Computed values

| Formula | Space group | Case | Theory | Remark | Result |
|---|---|---|---|---|---|
| monoclinic HfO2 | - | carbon interstitial defect, spin magnetic moments of 0 and 1 μB in charge states 0 and -1, respectively, metastable in charge state -1 | r2SCAN meta-GGA | a lower electronic state was found; one charge is never the lowest (negative U); the host also self-traps holes; such barriers missed their lab check, and real ones can be far lower | classical hole-capture energy barrier from the crossing of the configuration-coordinate curves, initial charge -1 0.65 eV |
| β-Si3N4 | - | substitutional silver impurity at the silicon site, total magnetic moment 4 μB for q = +1 and 3 μB for q = 0 | DD-r2SCAN | the spin is unsure; from an extrapolated curve; such barriers missed their lab check, and real ones can be far lower | classical hole-capture energy barrier from the crossing of the configuration-coordinate curves, initial charge 0 0.02 eV |
| alpha-quartz SiO2 | P3221 | substitutional vanadium impurity at the silicon site, total magnetic moment 0 μB for q = +1 and 1 μB for q = 0 | r2SCAN meta-GGA | from an extrapolated curve; such barriers missed their lab check, and real ones can be far lower | classical barrier to electron trapping by the defect in charge state +1, from configuration-coordinate curves 1.79 eV |